First-principles data

r²SCAN+rVV10 gives a surface Si atom (bonded to 3 Si, and to N of the adsorbate; 0.3 Å below the adsorbate-free surface's top heavy atom; one of 2 alike) beside intact adsorbed Al(NMe2)3 on Si(100)-p(2×2) (clean, buckled dimers) (coverage 0.85 per nm²) a shortest Si–Si bond of 2.36 Å, a length of the longest silicon–silicon bond of 2.41 Å and a Si(surface)-N(adsorbate) bond distance of 1.89 Å.